ωB97M-V//ωB97X-D3(BJ) gives the gas-phase dissociation VO(OMe)2⁻ → V(OMe)2⁻ + O (remark: not checked against measurements; unsure, as CCSD(T) disagrees) a dissociation energy D_0 of 6.64 eV.

ωB97M-V//ωB97X-D3(BJ) predicts that OH elimination from gaseous SiO(OH)⁺ yielding SiO⁺ (remark: not checked against measurements) has a dissociation energy D_0 of 4.88 eV.

ωB97M-V//ωB97X-D3(BJ) predicts that SiF(OH)⁺ → Si(OH)⁺ + F (gas phase) (remark: not checked against measurements) has a dissociation energy D_0 of 3.10 eV.

ωB97M-V//ωB97X-D3(BJ) gives the gas-phase release of a singly charged chlorine cation from NbCl$_4$(NCO)⁺ to form NbCl$_3$(NCO) (remark: not checked against measurements) a dissociation energy D_0 of 5.78 eV.

ωB97M-V//ωB97X-D3(BJ) predicts that the gas-phase dissociation Zr(MeCp)2Me(OMe)⁺ → Zr(MeCp)2Me + OCH3⁺ (rearranged) (remark: not checked against measurements) has a dissociation energy D_0 of 4.11 eV.

ωB97M-V//ωB97X-D3(BJ) predicts that anion dissociation (WCl$_4$Br⁻ → WCl$_3$Br + Cl⁻, gas phase) (remark: not checked against measurements) has a dissociation energy D_0 of 2.67 eV.

ωB97M-V//ωB97X-D3(BJ) gives the gas-phase dissociation HfCl2(OiPr)⁻ → HfCl2⁻ + OiPr (remark: not checked against measurements) a dissociation energy D_0 of 4.87 eV.

ωB97M-V//ωB97X-D3(BJ) predicts that the gas-phase dissociation NiHBr⁻ → NiH⁻ + Br (remark: not checked against measurements; a ground state's spin is unsure) has a dissociation energy D_0 of 5.01 eV.

ωB97M-V//ωB97X-D3(BJ) gives OsO$_3$F⁻(g) → OsO$_2$F⁻(g) + O(g) (remark: not checked against measurements) a dissociation energy D_0 of 4.14 eV.

ωB97M-V//ωB97X-D3(BJ) predicts that anion dissociation (MoS$_2$⁻ → MoS + S⁻, gas phase) (remark: not checked against measurements) has a dissociation energy D_0 of 5.03 eV.

ωB97M-V//ωB97X-D3(BJ) predicts that the gas-phase dissociation InCl3(OMe2)⁺ → InCl3⁺ + Me2O (remark: not checked against measurements) has a dissociation energy D_0 of 1.94 eV.

ωB97M-V//ωB97X-D3(BJ) predicts that the gas-phase dissociation TiCpCl2⁺ → TiCpCl⁺ + Cl (remark: not checked against measurements) has a dissociation energy D_0 of 3.27 eV.